Calculated properties

Compound; Space group; System; Method; Remark; Result
amorphous InGaZnO4 with 6.9 OH per nm²; -; band of the symmetric C-H stretch of CH3 bonded to C (3 modes per cell) at the reacting site after the step O-H* + Si(OEt)4 → O-Si(OEt)3* + EtOH, 1.2 nm² cell; r2SCAN+rVV10; "such values missed their lab check in r2SCAN+rVV10; one small patch, and a learned potential made the glass; the product may have lower forms"; "harmonic vibrational frequency (intensity-weighted average) 3006 cm⁻¹; Morse-corrected vibrational frequency 2878 cm⁻¹; harmonic freq. (deuterated, H → D) 2160 cm⁻¹"
bare θ-TaN(0001), ending in Ta; -; "C atom (in CH2O; bonded to H and O, and to 3 Ta of the surface) of reacted HCOOH (split into CH2O (on Ta) and O (on Ta)), coverage 1.12 per nm²"; RPBE ΔSCF on r2SCAN+rVV10 geometries; "not checked against measurements; the surface is metastable, as it has a lower form; other products may be lower"; C 1s CLS after adding the surface's pre-adsorption work function (ref. C bonded to H and 2 O in HCOOH gas) -6.02 eV
adsorbate-free Cu (111) facet; -; "surface Cu atom (bonded to 9 Cu, and to Si and Br of the adsorbate; 0.1 Å above the adsorbate-free surface's top heavy atom) beside reacted SiH2Br2 (split into BrH2Si (on Cu) and Br (on Cu)), coverage 1.14 per nm²"; r2SCAN+rVV10; other products may be lower; "shortest Cu–Cu bond length 2.49 angstrom; max. Cu-Cu bond distance 2.60 angstrom; substrate–adsorbate bond distance d(Cu–Si) 2.51 angstrom; substrate–adsorbate bond distance d(Cu–Br) 2.79 angstrom"
bare AlN (10-10) substrate; -; Ru atom (bonded to 5 C, and to 2 N and 2 Al of the surface) of adsorbed RuCp2 (with a ligand detached from its metal), coverage 1.08 per nm²; r2SCAN on r2SCAN+rVV10 geometries; partly dissociated, with a bond stretched by over 18%; "ground-state q_Bader(Ru) 0.57 e; final-state partial charge on Ru from Bader analysis, including the charge of the core hole 0.34 e; number of electrons gained by the adsorbate on core-hole formation from Bader analysis, which overestimates the charge transfer 0.50"
Al(111) (clean surface); -; ordered monolayer of the amine C6H7N (R-NH2 → RNH2*, R = phenyl), 4.15 molecules per nm², 2 per cell; rev-vdW-DF2; "this kind of calculation missed its lab check; such tilts were far too large; not every molecule is bonded to the surface"; mean polar angle of the tail axes w.r.t. the surface normal 49 °
baddeleyite (ZrO2); -; niobium dopant on a zirconium site neighboring a fluorine interstitial defect, charge +1, spin 1/2, about C1 symmetry, nucleus: Zr with 7 O at 2.05 to 2.28 Å, 3.03 Å from the atom with the most spin; PBEsol on HSE06 geometries; "a lower, rearranged state exists; the isotropic part is numerically unsure by about 3 MHz; the isotropic part lacks core polarization"; isotropic ⁹¹Zr HFCC 2.45 MHz
corundum (Al2O3); -; platinum dopant on an aluminum site, charge +2, spin 1/2, about C1 symmetry, nucleus: O with 3 Al at 1.87 to 2.02 Å and 1 Pt at 1.96 Å, 1.96 Å from the atom with the most spin, mean of 2 alike; r2SCAN on HSE06 geometries; -; "¹⁷O nuclear quadrupole coupling e²Qq/h -6.77 MHz; site spin magnetisation (Voronoi-cell integration) 0.048 electrons"
gaseous Al(Me-amd); -; name: (N,N'-dimethylacetamidinato)aluminium; binary-encounter-Bethe (BEB) theory on G0W0 levels//ωB97X-D3(BJ); not checked against measurements; "⟨σ_ion v⟩ for Maxwellian electrons at kT_e = 2 eV 1.7e-15 m³/s; ⟨σ_ion v⟩ for Maxwellian electrons at kT_e = 3 eV 8.5e-15 m³/s; ⟨σ_ion v⟩ for Maxwellian electrons at kT_e = 5 eV 3.8e-14 m³/s; ⟨σ_ion v⟩ for Maxwellian electrons at kT_e = 10 eV 1.6e-13 m³/s"
gas-phase silylation Ir(cod)Cp + SiH4 → Ir(SiH3)(cod) + CpH; -; cod: 1,5-cyclooctadiene; transition-state theory with Eckart tunneling on PW6B95-D3(BJ)//ωB97X-D3(BJ); "not checked against measurements; in ωB97M-V at 300 °C it's limited by the products' separation, so only an upper bound; a lower saddle may exist"; "log10 of the high-pressure-limit rate constant (cm³ molecule⁻¹ s⁻¹) at 100 °C -34.3; log10 of the high-pressure-limit rate constant (cm³ molecule⁻¹ s⁻¹) at 200 °C -28.7; log10 of the high-pressure-limit rate constant (cm³ molecule⁻¹ s⁻¹) at 300 °C -25.8; log10 of the high-pressure-limit rate constant (cm³ molecule⁻¹ s⁻¹) at 400 °C -23.9"
Aurivillius-phase SrBi2Ta2O9; Cmc21; Mo on Ta's site; r2SCAN with HSE06 band edges; "less sure for a partly filled d or f shell; the host's gap is unsure"; "transition level ε(+/0) measured from the VBM 2.66 eV; transition level ε(+/0) measured down from the CBM 1.11 eV; transition level ε(0/-) measured from the VBM 3.51 eV; transition level ε(0/-) measured down from the CBM 0.26 eV"
rutile (TiO2); -; platinum dopant on a titanium site, net spin 0 μB at charge 0 and 1 μB at charge -1; HISS; "depends on the cell's size; the host also self-traps holes; such values missed their lab check"; E_em for hole capture at q = -1 (vertical, if radiative) 2.32 eV
inward diffusion of B at the Si-terminated NbSi2(10-12) surface; -; 1.0 B atoms/nm², from its most stable site up to 2.15 Å deep to that 2.15 to 4.3 Å deep; BEEF-vdW on rescaled rev-vdW-DF2 geometries; "not checked against measurements; a lower minimum on the outer side makes the barrier from there higher; the saddle leads to a state with a displaced host atom; not the effective barrier, as the route passes a lower minimum that would trap the atom"; saddle-point energy relative to the initial site, ZPE not included 1.62 eV
amorphous ternary oxide containing gallium and zinc in a mole ratio of 1 to 1; -; "Ga atom (neighbours O at 1.79, 1.85, 1.86 and 1.94 Å; nearest metal Zn at 3.01 Å), defect-free, quenched sample 6"; HSE06 ΔSCF on r2SCAN geometries; "not checked against measurements; a learned potential made the glass"; Ga 2p XPS binding energy shift vs. the mean over Ga atoms in the defect-free film -0.06 eV
OH-covered monoclinic HfO2(-111) (2.3 terminal OH nm⁻², 2.3 bridging OH nm⁻²); -; loss peak (mostly the O-H stretch of OH bonded to two Hf) in the infrared difference spectrum (after less before, reacting groups only, field normal to the surface, 20 cm-1 line width) of the step O-MoF5* + H2O → O-MoF4(OH)* + HF (earlier: MoF6 binds at O-H and loses F as HF), 1.3 nm² cell; r2SCAN+rVV10; "not checked against measurements; other bonds also changed, which the equation doesn't show; the product may have lower forms"; lost infrared intensity, normalised to one cell and quoted for a single line of matching height 25 km/mol
gas-phase dissociation PtCl2(PMe3) → PtCl2 + PMe3; -; -; B2GP-PLYP-D3(BJ)//ωB97X-D3(BJ); not checked against measurements; ΔE_diss(0 K) 3.40 eV
TiN(111) terminated by a full O layer occupying the next N lattice sites, with one O in three bearing H; -; reaction O-H* + AlMe3 → O-AlMe2* + CH4 (first ligand exchange), 0.93 nm² cell; r2SCAN+rVV10; -; "d(H–C) at the TS (bond formed) 1.42 angstrom; d(Al–O) at the TS (bond formed) 1.85 angstrom; transition-state interatomic distance of the O–H bond broken in the reaction 1.19 angstrom; transition-state interatomic distance of the Al–C bond broken in the reaction 2.13 angstrom; lower bound on the imaginary frequency of the transition state 929 cm⁻¹"
zincite (ZnO); -; silver dopant on a zinc site neighboring an oxygen vacancy, in its lowest form at each charge; DD-r2SCAN; not checked against measurements; "lowest principal value of the elastic dipole tensor for q = -1, E_F = E_VBM (positive = expansive) -4.4 eV; median eigenvalue of P_ij for q = -1 and E_F = E_v (positive = lattice expansion) -4.2 eV; P_max(q = -1, E_F = E_VBM), largest eigenvalue of the elastic dipole tensor (positive = expansion) -2.6 eV"
Ru(0001), with a quarter layer of O in hcp hollows (2×2); -; "band of the in-plane vibration of H bonded to three Ru (the higher in wavenumber of 2 such; one mode per cell) at the reacting site after the step MeOH → OMe* + H* (MeOH dissociates at a bond to H), 1.0 nm² cell"; r2SCAN+rVV10; "not checked against measurements; the product may have lower forms"; I_IR per cell (E ⊥ surface) 0.8 km/mol
zinc-blende GaP; F-43m; Sb on Ga's site, charge -1, spin 1/2, about C3v symmetry, nucleus: P with 3 Ga at 2.32 to 2.35 Å and 1 Sb at 2.59 Å, 2.59 Å from the atom with the most spin, mean of 3 alike; PBEsol on HSE06 geometries; "the isotropic part lacks core polarization; in a test radical the isotropic part was over 25% off the all-electron value"; "isotropic component of the phosphorus-31 hyperfine tensor 4.73 MHz; b(³¹P) (A∥ = a + 2b) 15.8 MHz"
dissociation of adsorbed OH into adsorbed H and O on Si/Ti-terminated Ti5Si3(0001); -; -; harmonic transition-state theory on optB88-vdW//rev-vdW-DF2; "the same calculation in rev-vdW-DF2 missed its lab check on barriers; the program warned about an electronic state"; "decadic logarithm of the forward rate coefficient in s⁻¹ at 200 °C 8.6; decadic logarithm of the forward rate coefficient in s⁻¹ at 300 °C 9.4; decadic logarithm of the forward rate coefficient in s⁻¹ at 400 °C 9.9"
amorphous Ga-Zn oxide (Ga:Zn = 1:5); -; "Zn atom (bonded to 4 O; 3.69 Å from the defect) at interstitial H (charge -1; as H on metal; nearest metals Zn at 1.6 Å, Zn at 1.7 Å, Zn at 2.4 Å, Zn at 2.4 Å and Zn at 3.0 Å)"; HSE06 on r2SCAN geometries; "such values missed their lab check; a learned potential made the glass; usually not the lowest form at this charge; the sign means little, as η is near 1"; zinc-67 quadrupolar coupling C_Q -18.0 MHz
an N dangling bond (backed by three Ga) with Se in place of the N near the interface of HfO2 on GaN(0001); -; 1.2 Å into the GaN from interface 2, the N face, (000-1), of GaN against HfO2; r²SCAN; "one site in one model; shallow levels aren't counted"; equilibrium defect charge state across the full band gap of GaN 0.00 e
the aqueous cleavage of the Si-H bond of Si(SiH3)2F-H (a cluster model of silicon) by water (helped by NH3); -; 3 further explicit waters, etchant at 1 mol/L, associative path; LC-ωPBE-D3(BJ)/SMD//B3LYP-D4; this method missed its lab check; "ΔG‡ at 25 °C (maximum rise in G from the reactants or any prior minimum) 54.2 kJ mol⁻¹; per-bond log10 TST rate (rate in s⁻¹) for 1 M etchant at T = 25 °C 3.3"
amorphous-phase ZnSnO3; -; reaction Zn-O + H2 → Zn-H + H-O of one molecule with one Zn-O bond, at one 2.07 Å bond picked as typical, with the attacked Zn bonded to 4 O, and the leaving O to 3 Zn and 1 Sn at angles of 80°, 109° and 125° to the bond, in the product; r2SCAN+rVV10; "a learned potential made the glass; other bonds change too; reducing the cations instead may be far more favourable"; "atoms-in-molecules (AIM) charge on the Zn undergoing attack 1.25 e; AIM charge on the departing oxygen atom -1.28 e; Bader effective charge of the attacking H atom from the molecule -0.34 e; Bader charge on the transferred H atom 0.59 e"
reaction Si3H8* → SiH3SiH2* + SiH3* on Co/Si-terminated CoSi(100) precovered with 3.4 CH2CHCH2 per nm²; -; 1.17 nm² cell; RPBE//rev-vdW-DF2; "the barrier may be far too high, as the path may not begin at the reactant's lowest pose; the layer rearranges into a higher form than its reference, and a lower one may exist; a lower path, on which other bonds change too, may exist"; "apparent activation barrier, referenced to the gas-phase reactant 2.73 eV; ΔΔE_TS (covered − clean, each vs. gas phase) 4.39 eV"
Sn substituting for Cu at the Σ5 (310)[001] symmetric tilt grain boundary in θ-CuAl2; -; one solute atom per 0.91 nm²; RPBE; not checked against measurements; energy change on moving the solute from a substitutional site in bulk CuAl2 to the most stable segregation site -0.25 eV
dissociation of adsorbed SiCl4 into adsorbed SiCl3 and adsorbed Cl on the Si-terminated (110) surface of Mo3Si precovered with 7.4 Cl per nm²; -; 1.35 nm² cell; rev-vdW-DF2; "this method missed its lab check on clean surfaces' barriers; the layer rearranges into a higher form than its reference, and a lower one may exist; the clean surface's value is doubtful"; ΔΔE_TS (covered − clean, each vs. gas phase) 1.56 eV
amorphous In-Ga-Zn oxide (In:Ga:Zn = 2:1:1); -; "O atom (bonded to 1 In, 1 Ga and 1 Zn; 3.97 Å from the defect) at interstitial H (charge +1; as a hydroxyl; nearest metals Zn at 2.5 Å, In at 2.5 Å, Ga at 2.7 Å, In at 2.7 Å and In at 2.9 Å)"; HSE06 on r2SCAN geometries; "such values missed their lab check; a learned potential made the glass; includes a lasting rearrangement of the glass"; nuclear quadrupole coupling constant C_Q of ¹⁷O 3.10 MHz
gas-phase dissociative electron attachment e⁻ + InCl2(iPr-amd) → InCl(iPr-amd)⁻ + Cl; -; iPr-amd: N,N'-diisopropylacetamidinato; B2GP-PLYP-D3(BJ)//ωB97X-D3(BJ); not checked against measurements; thermodynamic threshold (T = 0 K) 1.83 eV
Rh; Fm-3m; cleavage through a sheet of Cr on Rh sites in the (111) plane, 4.0 Cr per nm² or 1 per 4 primitive cells of the plane, neutral cell, cut between atomic planes 2.19 Å apart; PBEsol on rescaled r2SCAN geometries; not checked against measurements; "change in rigid work of separation per Cr atom relative to the pure crystal 0.34 eV; rigid-block cohesive strength estimated at the separation of maximum traction in r2SCAN 38.3 GPa; relative change in maximum cleavage stress with respect to the pristine crystal, estimated at the separation where the r²SCAN traction peaks 1.2 %"
(0001)-oriented α-quartz SiO2 taken from a bare surface of siloxane bridges to a loading of 7.0 adsorbed HBr per nm²; -; removal of one surface atom as SiBr4(g), 1.44 nm² cell; RPBE//r2SCAN+rVV10; "not checked against measurements; a rebuilt layer, which a real surface needn't reach; an upper bound"; E_rem, lowest value among the sites found, any ligands sourced from the surface 4.55 eV
Sc(cyclo[CCHCHCHCH])CpCl adsorbed on Sc/Si-terminated ScSi(010) (axes c < a < b); -; -; rev-vdW-DF2; -; "nearest surface Si distance from adsorbate Sc 2.98 angstrom; shortest bond from adsorbate Sc to surface Sc 3.35 angstrom; nearest surface Sc distance from adsorbate C 2.29 angstrom; nearest surface Sc distance from adsorbate H 2.28 angstrom; nearest surface Sc distance from adsorbate Cl 2.49 angstrom; longest Sc–C bond in the adsorbed species 2.54 angstrom"